Simulation summary

According to r²SCAN on HSE06 geometries, the Cu$_{\mathrm{Zn}}$–N$_{\mathrm{O}}$ pair in wurtzite ZnO (charge +3, spin 1/2, about Cs symmetry, nucleus: Zn with 3 O at 1.91 Å, 3.16 Å from the atom with the most spin, mean of 2 alike) (remark: may be spin-contaminated) has a quadrupole coupling constant of ⁶⁷Zn of 52.3 MHz and a spin-up minus spin-down electron count in the atom's Voronoi cell of 0.013 electrons. According to rev-vdW-DF2, H transfer to the surface (SiHI$_2$* → SiI$_2$* + H*) on the Si-terminated Mo$_3$Si(110) slab with a preadsorbed Cl layer of 4.4 atoms nm⁻² (slab cell with a surface area of 1.35 nm²) has a d$_{TS}$(Si-H), breaking bond of 2.47 Å, a TS imaginary mode frequency with a frozen slab (absolute value) of 416 cm⁻¹, a net Bader charge of the adsorbate at the transition state of -0.51 e and a ZPE correction to the forward barrier of -0.06 eV. According to r²SCAN ΔSCF on HSE06 geometries, a Si atom (bonded to 3 O at 1.58 to 1.68 Å and 1 Si at 2.33 Å; 1.4 Å from the defect's centre; 1.6 Å into the amorphous SiO2 from the interface) at an O vacancy (charge 0; 2.0 Å into the amorphous SiO2 from the interface) in a stack of SiO$_2$/4H-SiC(11$\bar{2}$0) interface (remark: atoms' shifts narrowly missed their lab check; one small model of the interface; the frozen core made Si's shifts 12% too large in test molecules) has a ΔE$_B$(Si 2p) relative to the same atom in the defect-free system of -0.87 eV. At the RPBE//rev-vdW-DF2 level, Co(CH2CHCH2)(CO)3 adsorbed on Co/Si-terminated CoSi(100) precovered with 2.6 CH2CHCH2 per nm² (1.56 nm² cell) (remark: the same calculation in rev-vdW-DF2 missed its lab check on clean surfaces; an adsorbed state may be short-lived) shows a change in adsorbate binding energy from the clean surface (positive = weakened, negative = strengthened) of 1.45 eV. At the rev-vdW-DF2//r²SCAN+rVV10 level, the etch step (*N)SiF3 + HCl(g) + H2O(g) → *NH + H2O(g) + SiClF3(g) (HCl breaking the last Si-N back bond, with H2O as the proton's relay; once the site has reacted with 2 HF; the site also has a dative bond) on β-phase Si$_3$N$_4$(0001) with mixed surface termination, 6.0 NH$_2$ plus 6.0 NH per nm² (1.50 nm² slab cell) (remark: not checked against measurements; other bonds change too; the reference surface relaxed to a lower form) shows an energy of the separated products relative to the separated reactants of -0.07 eV. At the HSE06 level, an O vacancy near an interface of the Hf$_{0.5}$Zr$_{0.5}$O$_2$/SiO$_2$/Si(001) stack (1.0 Å inside the a-SiO$_2$ layer, measured from interface 4 at the lower Si (001) face, site with 2 Si neighbours) (remark: one site in one model; shallow levels aren't counted) shows a stable charge state throughout the Si band gap of 0.00 e. At the HSE06 on r²SCAN geometries level, an H atom (neighbours Ga at 1.64 Å (which has 3 O), Ga at 1.84 Å (3 O); nearest O at 2.65 and 2.74 Å) at an O vacancy holding one H (charge 0; as H on metal; the missing O was bonded to 2 Ga and 1 Zn; nearest metals Ga at 1.8 Å, Ga at 1.8 Å, In at 3.0 Å, Zn at 3.1 Å and Zn at 4.0 Å) in reduced-density amorphous InGaZnO$_4$ (ρ = 5.24 g cm⁻³) (remark: not checked against measurements; a learned potential made the glass; this form is never the stable one in HSE06) shows a ¹H isotropic hyperfine coupling constant of 23.6 MHz, a ¹H HFCC (smallest-magnitude principal component) of 20.5 MHz, a middle eigenvalue of the ¹H hyperfine matrix (ordered by magnitude) of 21.6 MHz and a ¹H hyperfine coupling tensor principal component (largest in magnitude) of 28.8 MHz. According to r2SCAN, the Mg$_{\mathrm{Ga}}$–Zn$_{\mathrm{Ga}}$ pair in hexagonal GaN (most favourable atomic arrangement for each defect charge) (remark: the pair may not be bound; not checked against measurements) has an algebraically smallest eigenvalue of P$_{ij}$, the elastic dipole tensor, in the -2 charge state with E$_F$ at the valence-band edge (positive if the crystal expands) of 4.7 eV, a middle eigenvalue of the elastic dipole tensor, charge state -2, E$_F$ at the valence band maximum (positive for lattice expansion) of 4.9 eV and a largest eigenvalue of the defect force-dipole tensor at charge -2, with the Fermi level at the valence band edge (positive when the defect expands the lattice) of 9.3 eV. At the RPBE level, Ga on Ag's site next to a vacancy of Ag in Ag (Fm-3m) (in the lowest form on its migration path) (remark: the same calculation in PBEsol missed its lab check) shows a relaxation volume of -6.6 Å3. According to r2SCAN, the N$_{\mathrm{P}}$–v$_{\mathrm{P}}$ pair in zinc-blende GaP (F$\bar{4}$3m) (in the q = +3 charge state) (remark: such values missed their lab check, which had only other elements; one k-point can split like atoms by about 0.3 eV) has a Ga 2p initial-state CLS (binding-energy scale, perfect-crystal reference) of one atom at a distance of 1.6 Å from the defect centre of 1.83 eV, a Ga 2p binding-energy shift from the defect-free crystal in the initial-state approximation (average of 2 atoms 2.8 Å from the defect center) of 1.25 eV, a P 2p binding-energy shift from the defect-free crystal in the initial-state approximation (average of 2 atoms 3.2 Å from the defect center) of 0.99 eV, a Ga 2p binding-energy shift from the defect-free crystal in the initial-state approximation (average of 2 atoms 3.5 Å from the defect center) of 1.47 eV, a Ga 2p initial-state CLS (binding-energy scale, perfect-crystal reference) of one atom at a distance of 3.9 Å from the defect centre of 1.04 eV and a P 2p binding-energy shift from the defect-free crystal in the initial-state approximation (average of 2 atoms 4.2 Å from the defect center) of 0.67 eV. At the RPBE//rev-vdW-DF2 level, the elementary step CH$_3$CH$_2$I* ⟶ C$_2$H$_5$* + I* on an Ir(111) surface precovered with hexafluoroacetylacetonate at 1.9 nm⁻² (1.61 nm² cell, hfac: hexafluoroacetylacetonate) (remark: further bonds break past the saddle) shows a reverse activation barrier from the separately adsorbed products of 1.30 eV. According to LC-ωPBE-D3(BJ)/SMD//B3LYP-D4 with no outer waters, the aqueous conversion of [Ga(NO3)3(H2O)3] (octahedral, singlet, ligand bound by 3 O) to [Ga(NO3)3(H2O)2] (octahedral, singlet, ligand bound by 4 O) (balanced by liquid water; ligand, in any protonation state: nitrate) (remark: not checked against measurements) has a standard Gibbs energy difference (products − reactants) at 25 °C of 3.5 kJ/mol. According to ωB97M-V/SMD//B3LYP-D4 with 12 explicit outer waters and a learned potential's vibrations, the aqueous conversion of [TeF3(OH)(H2O)] (square pyramidal, singlet) to [TeF3(OH)(H2O)2] (octahedral, singlet) (H₂O(l) used to balance the equation) (remark: not checked against measurements; unsure by about 10 kJ/mol) has a standard Gibbs energy difference (products − reactants) at 25 °C of 4.0 kJ/mol. At the HSE06 level, Au on Si's site next to interstitial C in diamond cubic Si (Fd-3m) (net spin 1 μB at charge 0 and 0 μB at charge -1) (remark: the spin is unsure; the same atoms are lower as another defect; may be a broken-symmetry spin state; from an extrapolated curve; such barriers missed their lab check, and real ones can be far lower) shows a classical barrier for electron capture at charge state 0 (configuration-coordinate diagram) of 0.57 eV. At the RPBE level, a single Co adatom on one layer of pseudomorphic Zn on Cu(100) (remark: the same calculation in r2SCAN+rVV10 missed its lab check on metal adatoms; a lower site may have been missed; the adatom is metastable, as it's lower once it enters or rearranges the surface; the adatom is partly embedded, or the surface buckles under it; the added element's arrangement is assumed) shows an adatom adsorption energy E$_{ads}$ (gas-phase atom as zero, negative if bound) of -2.937 eV. According to r2SCAN, the (30-31)[1-210] symmetric tilt grain boundary in hcp Ru (pulled along its normal at 0 K with the lateral lattice held, 60-site bicrystal 2.7 Å across at its narrowest with boundaries 12 Å apart, 450 eV cutoff, strain counted from the clean bicrystal's length) (remark: a lower structure of the boundary may exist; the cell's two boundaries interact; not fully relaxed) has a distance from the center of the largest void to the nearest nucleus at 15% strain of 3.0 Å and a max. lateral slip, neighbouring atoms, 15% strain of 1.6 Å. At the ωB97X-D3(BJ) level, the gas-phase ligand exchange W((CH3)3CN)2(N(CH3)2)2 + BH3 → WH((CH3)3CN)2(N(CH3)2) + BH2N(CH3)2 shows a ΔS$_{TS}$ (298 K, 1 bar, singlet, step 2 of 2, vs. separated reactants) of -176.5 J/(mol K) and a ZPE correction to the TS enthalpy relative to the isolated reactants (singlet surface, step 2 of 2) of 16.4 kJ/mol. At the r2SCAN level, Ir migration by the interstitial mechanism in CoSi2 (Fm-3m) shows a Bader charge of Ir in the lowest-energy configuration of -2.65 e, a m_Ir, lowest-energy state of 0 μB, a ΔV$_{rel}$ (ground state) of 10.8 Å3 and a shortest Ir-Si distance in the lowest-energy state of 2.42 Å. At the rev-vdW-DF2 level, Ru(C5H5)2/TaC(100) (clean surface) (molecularly adsorbed at 0.78 per nm²) (remark: partly dissociated, with a bond stretched by over 18%) shows a minimum Ru-C distance between adsorbate Ru and surface C of 2.02 Å. At the r2SCAN level, the La$_{\mathrm{Zr}}$–v$_{\mathrm{O}}$ pair in zircon (ZrSiO$_4$) (in the q = -1 charge state) (remark: the vacancy's electrons may be shared out unevenly) shows an average Bader charge of 4 O atoms 3.3 Å from the defect center of -1.49 e and an average Bader charge of 3 O atoms 3.4 Å from the defect center of -1.48 e. At the DD-PBE0 on HSE06 geometries level, the W$_{\mathrm{Hf}}$–Y$_{\mathrm{Hf}}$ pair in monoclinic HfO$_2$ (charge 0, spin 1/2, about C1 symmetry, nucleus: W with 7 O at 1.92 to 2.22 Å, part of the defect and with the most spin) (remark: transition-metal guests' couplings missed their lab check; the orbital term is left out, and may be large; the isotropic part lacks core polarization) shows a dipolar hyperfine constant T(¹⁸³W) (A∥ = A$_{iso}$ + 2T) of 37.2 MHz. At the r2SCAN level, the Tc$_{\mathrm{C}}$ defect in cubic diamond (C) (total magnetic moment 2 μB for q = +1 and 1 μB for q = 0) (remark: such energies were too low in their lab check) shows a vertical emission energy for radiative electron capture at charge state +1 of 3.48 eV, a Franck-Condon photoionization energy for electron release from charge 0 of 3.56 eV, a vertical emission energy for radiative hole capture at charge state 0 of 0.80 eV and an optical ionization energy (vertical) for hole detrapping from charge +1 of 0.88 eV. At the rev-vdW-DF2 level, the band of the antisymmetric Mo-O stretch of O bonded to C and three Mo (one mode per cell) at the reacting site before the step OMe* → H2C=O* + H* (earlier: OMe is adsorbed alone) on clean Mo(110) (1.1 nm² per periodic cell) shows an avg. bond length (stretching bonds) of 2.218 Å. According to PBEsol, a single Pd atom adsorbed at an A-type, square-microfaceted step of Al(111) (remark: the adatom is metastable, as it's lower once it enters or rearranges the surface) has a step-foot site energy referenced to the terrace of -1.005 eV. According to dielectric-dependent range-separated hybrid r²SCAN, Ga on In's site beside a vacancy of Se in free-standing monolayer InSe (remark: such values missed their lab check) has a (+1/+2) charge transition level above the VBM of 0.59 eV, a (+1/+2) charge transition level below the CBM of 2.59 eV, a vacuum-referenced (+2/+1) charge transition level of -6.36 eV, a (0/+1) charge transition level above the VBM of 0.94 eV, a (0/+1) charge transition level below the CBM of 2.24 eV and a vacuum-referenced (+1/0) charge transition level of -6.01 eV. At the r2SCAN level, Ag interstitial migration in TiSi (Pnma) (lattice constants b < c < a) (remark: not checked against measurements) shows a migration barrier E$_m$ (∥ [010]) of 1.66 eV, an activation energy for migration in three dimensions of 2.06 eV, a dissolution energy of Ag at the rate-limiting saddle point (reference: bulk silver) of 6.98 eV, a ΔE (true interstitial − most stable form, on a host atom's site) of 0.13 eV and a direct interstitial hopping barrier (no intermediate substitutional configuration) of 1.54 eV. According to PBEsol + Landauer transport, NiAl (CsCl structure) Σ3 (111)[1$\bar{1}$0] STGB containing Ta substituted for Al (3.52 solutes per nm² of boundary) (remark: the same calculation in r2SCAN missed its lab check on pure metals' clean boundaries; may not be converged) has an impurity-induced excess boundary resistance (resistance × area) of 0.819 fΩ m², an area-specific resistance of 1.50 fΩ m², a mean electron reflection probability of 61.9 % and an area-normalized Landauer conductance of 0.4130 ×10¹⁵ S/m². According to transition-state theory with Eckart tunneling on PW6B95-D3(BJ)//ωB97X-D3(BJ), the gas-phase protolysis SiH(N(CH3)2)3 + PH3 → CH3N(CH3)SiH(PH2)N(CH3)CH3 + HN(CH3)2 (remark: the same calculation in ωB97M-V missed its lab check on rates) has a log10 k$_{HPL}$ at 100 °C (k in cm³/molecule/s) of -33.6, a log10 k$_{HPL}$ at 200 °C (k in cm³/molecule/s) of -29.4, a log10 k$_{HPL}$ at 300 °C (k in cm³/molecule/s) of -26.6 and a log10 k$_{HPL}$ at 400 °C (k in cm³/molecule/s) of -24.6. At the r²SCAN+rVV10 level, interstitial O near the interface of amorphous Al2O3 on monolayer MoS2 (0.2 Å into the monolayer MoS2 from interface 1, bonded to 1 S at charge 0, bonded to 1 Al + 1 S at charge -2) (remark: one site in one model; one charge is only metastable; includes a wider rearrangement of the stack; not converged with the cell's size; the same calculation in HSE06 missed its lab check) shows an E$_t$ − E$_V$ (0/-1, ML MoS$_2$) of 1.86 eV and an E$_t$ − E$_V$ (-1/-2, ML MoS$_2$) of 1.84 eV. According to r²SCAN+rVV10, the reaction 1/2 I2(g) → I(surface) on Rh(100) slab, initially bare, with I surface coverage of 0.9 atoms per square nanometre (1.15 nm² slab cell) (remark: this method missed its lab check; its electronic state is in doubt) has a mean reaction energy between zero coverage and this coverage of -3.06 eV. According to HSE06, an adatom of Pt on free-standing monolayer 1T-HfSe2 (remark: such sites, shapes and spins missed their lab check) has a net spin magnetic moment (q = +2) of 2 μB, a nearest-neighbour Pt–Se distance in charge state +2 of 2.42 Å, a height of the Pt atom above the outermost atomic plane (q = +2) of 0.36 Å, a Bader charge on Pt (q = +2) of -0.40 e, a net spin magnetic moment (q = +1) of 1 μB and a nearest-neighbour Pt–Se distance in charge state +1 of 2.41 Å. According to RPBE on r²SCAN geometries, slip by [0001] on (11-20) in CoSn (P6/mmm) (interlayer distance across the slip plane: 1.31 Å) (remark: not checked against measurements; a lower, probably false magnetic state was set aside) has a γ$_{us}$ (normal relaxation only) of 1839 mJ/m².